Computed values

| crystal | system | theory | remark | result |
|---|---|---|---|---|
| hydrogenated amorphous silicon carbonitride (SiCN:H) with 39% H (modelled as Si36N22C28H54) | reaction Si-N + HCl → Si-Cl + H-N of one molecule with one Si-N bond, at one 1.77 Å bond picked as typical, with the attacked Si bonded to 1 N and 3 C, and the leaving N to 3 Si at angles of 113° and 119° to the bond | PBE0-D3(BJ) on r2SCAN+rVV10 geometries | the glass is a bond-switching model; the highest of 2 saddles | calculated gap of the cell at Γ (at the transition state) 4.79 eV |
| amorphous SiO2 containing one OH for every six silicon atoms (simulated as Si36O75H6) | reaction Si-O + HF → Si-F + H-O of one molecule with one Si-O bond, at one 1.62 Å bond picked as typical, with the attacked Si bonded to 4 O, and the leaving O to 2 Si at an angle of 142° to the bond | r2SCAN+rVV10 | the glass is a bond-switching model | calculated gap of the cell at Γ (before the molecule comes) 6.28 eV; calculated gap of the cell at Γ (with the molecule beside it, before it reacts) 6.23 eV; calculated gap of the cell at Γ (at the transition state) 6.04 eV; calculated gap of the cell at Γ (in the product) 6.14 eV |
| amorphous GeSe2 | reaction Se-Se + HF → Se-F + H-Se of one molecule with one Se-Se bond, at one 2.36 Å bond picked as typical, with the attacked Se bonded to 1 Se and 1 Ge, and the leaving Se to 1 Ge and 1 Se at an angle of 98° to the bond | PBE0-D3(BJ) on r2SCAN+rVV10 geometries | a learned potential made the glass | calculated gap of the cell at Γ (before the molecule comes) 2.36 eV; calculated gap of the cell at Γ (with the molecule beside it, before it reacts) 2.35 eV |
| P-doped silica glass (PSG, atomic P/Si = 1/8, Si32P4O74 supercell) | reaction P-O + HF → P-F + H-O of one molecule with one P-O bond, at one 1.56 Å bond picked as typical, with the attacked P bonded to 4 O, and the leaving O to 1 P and 1 Si at an angle of 143° to the bond | r2SCAN+rVV10 | the glass is a bond-switching model; the highest of 3 saddles; the H passes by way of another atom; a higher saddle may lie on the way | calculated gap of the cell at Γ (at the transition state) 5.27 eV |
| amorphous fluorinated silicon oxide (SiOF) with 7 at.% fluorine (simulation cell Si36F8O68) | reaction Si-O + H2 → Si-H + H-O of one molecule with one Si-O bond, at one 1.62 Å bond picked as typical, with the attacked Si bonded to 4 O, and the leaving O to 2 Si at an angle of 128° to the bond | r2SCAN+rVV10 | the glass is a bond-switching model | calculated gap of the cell at Γ (before the molecule comes) 6.45 eV; calculated gap of the cell at Γ (with the molecule beside it, before it reacts) 6.49 eV; calculated gap of the cell at Γ (in the product) 6.15 eV |
| HfAl2O5 in non-crystalline form | reaction Hf-O + HF → Hf-F + H-O of one molecule with one Hf-O bond, at one 2.07 Å bond picked for a low product, with the attacked Hf bonded to 7 O, and the leaving O to 2 Al and 1 Hf at angles of 103° and 104° to the bond | PBE0-D3(BJ) on r2SCAN+rVV10 geometries | a learned potential made the glass; the molecule splits at another bond first; the attacked bond doesn't fully break | calculated gap of the cell at Γ (in the product) 6.43 eV |
| amorphous La2Si2O7 | reaction Si-O + H2O → Si-OH + H-O of one molecule with one Si-O bond, at one 1.61 Å bond picked for a low transition state, with the attacked Si bonded to 4 O, and the leaving O to 1 Si and 2 La at angles of 115° and 144° to the bond | PBE0-D3(BJ) on r2SCAN+rVV10 geometries | a learned potential made the glass; the highest of 2 saddles; the attacked bond doesn't fully break | calculated gap of the cell at Γ (at the transition state) 6.70 eV |
| porous low-k organosilicate glass (SiCOH) with two methyl groups per three Si atoms (simulated as Si27C18O45H54) | reaction Si-O + NH3 → Si-NH2 + H-O of one molecule with one Si-O bond, at one 1.64 Å bond picked for a low transition state, with the attacked Si bonded to 3 O and 1 C, and the leaving O to 2 Si at an angle of 128° to the bond | PBE0-D3(BJ) on r2SCAN+rVV10 geometries | the glass is a bond-switching model | calculated gap of the cell at Γ (before the molecule comes) 7.82 eV; calculated gap of the cell at Γ (with the molecule beside it, before it reacts) 6.52 eV; calculated gap of the cell at Γ (at the transition state) 6.91 eV; calculated gap of the cell at Γ (in the product) 7.35 eV |
| amorphous SiOC (9 at.% C, no H, modeled as Si42C10O64) | reaction Si-O + HF → Si-F + H-O of one molecule with one Si-O bond, at one 1.63 Å bond picked as typical, with the attacked Si bonded to 4 O, and the leaving O to 2 Si at an angle of 134° to the bond | PBE0-D3(BJ) on r2SCAN+rVV10 geometries | the glass is a bond-switching model | calculated gap of the cell at Γ (before the molecule comes) 7.16 eV; calculated gap of the cell at Γ (with the molecule beside it, before it reacts) 7.17 eV |
| Si2N2O in non-crystalline form | reaction Si-N + HBr → Si-Br + H-N of one molecule with one Si-N bond, at one 1.72 Å bond picked for a low transition state, with the attacked Si bonded to 1 O and 3 N, and the leaving N to 3 Si at angles of 87° and 122° to the bond | PBE0-D3(BJ) on r2SCAN+rVV10 geometries | a learned potential made the glass; the highest of 2 saddles; the attacked bond doesn't fully break | calculated gap of the cell at Γ (at the transition state) 4.94 eV |
| Al2O3 in non-crystalline form | reaction Al-O + HF → Al-F + H-O of one molecule with one Al-O bond, at one 1.74 Å bond picked as typical, with the attacked Al bonded to 4 O, and the leaving O to 3 Al at angles of 114° and 116° to the bond | PBE0-D3(BJ) on r2SCAN+rVV10 geometries | a learned potential made the glass | calculated gap of the cell at Γ (before the molecule comes) 6.40 eV |
| Hf2Si2O5N2 in non-crystalline form | reaction Hf-O + H2O → Hf-OH + H-O of one molecule with one Hf-O bond, at one 2.02 Å bond picked for a low transition state, with the attacked Hf bonded to 3 O and 2 N, and the leaving O to 3 Hf at angles of 122° and 133° to the bond | PBE0-D3(BJ) on r2SCAN+rVV10 geometries | a learned potential made the glass | calculated gap of the cell at Γ (before the molecule comes) 4.85 eV; calculated gap of the cell at Γ (with the molecule beside it, before it reacts) 4.90 eV |
| Si44N62H26 model of a-SiN:H with 20% hydrogen content | reaction Si-N + NH3 → Si-NH2 + H-N of one molecule with one Si-N bond, at one 1.72 Å bond picked as typical, with the attacked Si bonded to 4 N, and the leaving N to 3 Si at angles of 123° and 147° to the bond | PBE0-D3(BJ) on r2SCAN+rVV10 geometries | the glass is a bond-switching model; the attacked bond doesn't fully break | calculated gap of the cell at Γ (at the transition state) 5.71 eV; calculated gap of the cell at Γ (in the product) 5.58 eV |
| TiO2 in non-crystalline form | reaction Ti-O + H2 → Ti-H + H-O of one molecule with one Ti-O bond, at one 1.82 Å bond picked for a low product, with the attacked Ti bonded to 5 O, and the leaving O to 2 Ti at an angle of 146° to the bond | PBE0-D3(BJ) on r2SCAN+rVV10 geometries | a learned potential made the glass; reducing the cations instead may be far more favourable; the attacked bond doesn't fully break | calculated gap of the cell at Γ (at the transition state) 4.63 eV; calculated gap of the cell at Γ (in the product) 4.80 eV |
| borophosphosilicate glass with three B and two P to 14 Si (modelled as Si28B6P4O75) | reaction B-O + HF → B-F + H-O of one molecule with one B-O bond, at one 1.35 Å bond picked for a low transition state, with the attacked B bonded to 3 O, and the leaving O to 1 B and 1 Si at an angle of 155° to the bond | r2SCAN+rVV10 | the glass is a bond-switching model; the molecule splits at another bond first | calculated gap of the cell at Γ (in the product) 5.82 eV |
| SiBCN (amorphous, 8 at% H, model formula Si28B24N54C8H10) | reaction Si-C + HF → Si-F + H-C of one molecule with one Si-C bond, at one 1.82 Å bond picked for a low transition state, with the attacked Si bonded to 3 N and 1 C, and the leaving C to 1 B and 2 Si at angles of 106° and 133° to the bond | PBE0-D3(BJ) on r2SCAN+rVV10 geometries | the glass is a bond-switching model; this glass's gap and easiest reactions may be those of defects | calculated gap of the cell at Γ (before the molecule comes) 3.94 eV; calculated gap of the cell at Γ (with the molecule beside it, before it reacts) 4.31 eV |
| Si-rich hydrogenated amorphous silicon nitride (a-SiN:H, 13 at.% H, Si52N56H16 supercell) | reaction Si-N + HF → Si-F + H-N of one molecule with one Si-N bond, at one 1.75 Å bond picked for a low transition state, with the attacked Si bonded to 3 N and 1 Si, and the leaving N to 3 Si at angles of 113° and 116° to the bond | PBE0-D3(BJ) on r2SCAN+rVV10 geometries | the glass is a bond-switching model | calculated gap of the cell at Γ (before the molecule comes) 4.09 eV; calculated gap of the cell at Γ (with the molecule beside it, before it reacts) 4.08 eV |
| CH2-bridged OSG (SiCOH) with CH2 at 25% of the bridging sites (modeled as Si32C16O48H32) | reaction Si-O + NH3 → Si-NH2 + H-O of one molecule with one Si-O bond, at one 1.62 Å bond picked as typical, with the attacked Si bonded to 4 O, and the leaving O to 2 Si at an angle of 136° to the bond | r2SCAN+rVV10 | the glass is a bond-switching model | calculated gap of the cell at Γ (before the molecule comes) 5.50 eV; calculated gap of the cell at Γ (with the molecule beside it, before it reacts) 5.11 eV; calculated gap of the cell at Γ (at the transition state) 5.26 eV; calculated gap of the cell at Γ (in the product) 5.02 eV |
| a-BN (sp²) | reaction B-N + HF → B-F + H-N of one molecule with one B-N bond, at one 1.46 Å bond picked for a low transition state, with the attacked B bonded to 3 N, and the leaving N to 3 B at angles of 95° and 139° to the bond | PBE0-D3(BJ) on r2SCAN+rVV10 geometries | the glass is a bond-switching model; the highest of 2 saddles | calculated gap of the cell at Γ (at the transition state) 4.31 eV |
| amorphous ZrO2 | reaction Zr-O + NH3 → Zr-NH2 + H-O of one molecule with one Zr-O bond, at one 2.02 Å bond picked as typical, with the attacked Zr bonded to 7 O, and the leaving O to 3 Zr at angles of 107° and 145° to the bond | PBE0-D3(BJ) on r2SCAN+rVV10 geometries | a learned potential made the glass | calculated gap of the cell at Γ (before the molecule comes) 5.95 eV; calculated gap of the cell at Γ (with the molecule beside it, before it reacts) 5.86 eV |
| hydrogenated amorphous silicon carbonitride (SiCN:H) with 21% H (modelled as Si46N32C26H28) | reaction Si-N + NH3 → Si-NH2 + H-N of one molecule with one Si-N bond, at one 1.81 Å bond picked as typical, with the attacked Si bonded to 3 N and 1 C, and the leaving N to 3 Si at angles of 113° and 121° to the bond | PBE0-D3(BJ) on r2SCAN+rVV10 geometries | the glass is a bond-switching model; this glass's gap and easiest reactions may be those of defects; the search may have missed a lower form | calculated gap of the cell at Γ (at the transition state) 4.28 eV |
| organosilica glass (SiCOH) with equimolar CH3 and Si (model composition Si22C22O33H66) | reaction Si-O + NH3 → Si-NH2 + H-O of one molecule with one Si-O bond, at one 1.62 Å bond picked as typical, with the attacked Si bonded to 3 O and 1 C, and the leaving O to 2 Si at an angle of 150° to the bond | PBE0-D3(BJ) on r2SCAN+rVV10 geometries | the glass is a bond-switching model | calculated gap of the cell at Γ (before the molecule comes) 7.60 eV; calculated gap of the cell at Γ (with the molecule beside it, before it reacts) 7.03 eV; calculated gap of the cell at Γ (at the transition state) 6.81 eV; calculated gap of the cell at Γ (in the product) 6.95 eV |
| SiOCN (amorphous, 11 at% H, model formula Si40O40N18C10H14) | reaction Si-C + H2O → Si-OH + H-C of one molecule with one Si-C bond, at one 1.98 Å bond picked for a low transition state and for a low product, with the attacked Si bonded to 2 O, 1 N and 1 C, and the leaving C to 2 H and 2 Si at angles of 97°, 109° and 140° to the bond | PBE0-D3(BJ) on r2SCAN+rVV10 geometries | the glass is a bond-switching model | calculated gap of the cell at Γ (before the molecule comes) 6.46 eV; calculated gap of the cell at Γ (with the molecule beside it, before it reacts) 6.51 eV; calculated gap of the cell at Γ (at the transition state) 5.94 eV; calculated gap of the cell at Γ (in the product) 6.56 eV |
| amorphous HfO2 | reaction Hf-O + H2 → Hf-H + H-O of one molecule with one Hf-O bond, at one 1.92 Å bond picked for a low transition state, with the attacked Hf bonded to 7 O, and the leaving O to 2 Hf at an angle of 113° to the bond | PBE0-D3(BJ) on r2SCAN+rVV10 geometries | a learned potential made the glass; the attacked bond doesn't fully break; a higher saddle may lie on the way | calculated gap of the cell at Γ (at the transition state) 6.19 eV |
| densified non-crystalline SiO2 | reaction Si-O + HF → Si-F + H-O of one molecule with one Si-O bond, at one 1.64 Å bond picked for a low product, with the attacked Si bonded to 4 O, and the leaving O to 2 Si at an angle of 123° to the bond | PBE0-D3(BJ) on r2SCAN+rVV10 geometries | the glass is a bond-switching model | calculated gap of the cell at Γ (before the molecule comes) 8.34 eV; calculated gap of the cell at Γ (with the molecule beside it, before it reacts) 8.33 eV; calculated gap of the cell at Γ (in the product) 8.27 eV |
| SrTiO3 in non-crystalline form | reaction Sr-O + H2O → Sr-OH + H-O of one molecule with one Sr-O bond, at one 2.59 Å bond picked as typical, with the attacked Sr bonded to 7 O, and the leaving O to 1 Ti and 3 Sr at angles of 89°, 97° and 110° to the bond | r2SCAN+rVV10 | a learned potential made the glass | calculated gap of the cell at Γ (before the molecule comes) 3.48 eV; calculated gap of the cell at Γ (with the molecule beside it, before it reacts) 3.45 eV |
| GeS2 in non-crystalline form | reaction Ge-S + HF → Ge-F + H-S of one molecule with one Ge-S bond, at one 2.35 Å bond picked for a low transition state, with the attacked Ge bonded to 2 S, and the leaving S to 2 Ge at an angle of 83° to the bond | PBE0-D3(BJ) on r2SCAN+rVV10 geometries | a learned potential made the glass | calculated gap of the cell at Γ (before the molecule comes) 3.29 eV; calculated gap of the cell at Γ (with the molecule beside it, before it reacts) 3.38 eV |
| glassy SiO_x at x = 1.75 (Si40O70 structural model) | reaction Si-O + HF → Si-F + H-O of one molecule with one Si-O bond, at one 1.63 Å bond picked for a low product, with the attacked Si bonded to 4 O, and the leaving O to 2 Si at an angle of 139° to the bond | PBE0-D3(BJ) on r2SCAN+rVV10 geometries | the glass is a bond-switching model | calculated gap of the cell at Γ (before the molecule comes) 6.37 eV; calculated gap of the cell at Γ (with the molecule beside it, before it reacts) 6.41 eV; calculated gap of the cell at Γ (at the transition state) 6.41 eV; calculated gap of the cell at Γ (in the product) 6.44 eV |
| amorphous SiC:H with a hydrogen content of 42 at.% (simulation cell Si40C44H60) | reaction Si-CH3 + H2O → Si-OH + CH4 of one molecule with one Si-CH3 bond, at one 1.85 Å bond picked for a low transition state, with the attacked Si bonded to 4 C, and the leaving C to 3 H and 1 Si at angles of 105°, 111° and 116° to the bond | PBE0-D3(BJ) on r2SCAN+rVV10 geometries | the glass is a bond-switching model | calculated gap of the cell at Γ (before the molecule comes) 4.57 eV; calculated gap of the cell at Γ (with the molecule beside it, before it reacts) 4.58 eV; calculated gap of the cell at Γ (at the transition state) 4.53 eV; calculated gap of the cell at Γ (in the product) 4.58 eV |
| Si30C10O55H30 supercell representing OSG (SiCOH) with 1 terminal methyl per 3 Si | reaction Si-O + HCl → Si-Cl + H-O of one molecule with one Si-O bond, at one 1.65 Å bond picked for a low transition state, with the attacked Si bonded to 3 O and 1 C, and the leaving O to 2 Si at an angle of 122° to the bond | PBE0-D3(BJ) on r2SCAN+rVV10 geometries | the glass is a bond-switching model | calculated gap of the cell at Γ (before the molecule comes) 8.08 eV; calculated gap of the cell at Γ (with the molecule beside it, before it reacts) 8.08 eV; calculated gap of the cell at Γ (at the transition state) 7.42 eV; calculated gap of the cell at Γ (in the product) 8.09 eV |
| ZrSiO4 in non-crystalline form | reaction Zr-O + H2O → Zr-OH + H-O of one molecule with one Zr-O bond, at one 2.12 Å bond picked as typical, with the attacked Zr bonded to 7 O, and the leaving O to 3 Zr at angles of 109° and 132° to the bond | r2SCAN+rVV10 | a learned potential made the glass | calculated gap of the cell at Γ (before the molecule comes) 4.37 eV; calculated gap of the cell at Γ (with the molecule beside it, before it reacts) 4.43 eV |
| LaAlO3 in non-crystalline form | reaction La-O + H2O → La-OH + H-O of one molecule with one La-O bond, at one 2.67 Å bond picked as typical, with the attacked La bonded to 7 O, and the leaving O to 1 Al and 3 La at angles of 100°, 102° and 103° to the bond | PBE0-D3(BJ) on r2SCAN+rVV10 geometries | a learned potential made the glass; the molecule falls apart with no barrier | calculated gap of the cell at Γ (in the product) 6.09 eV |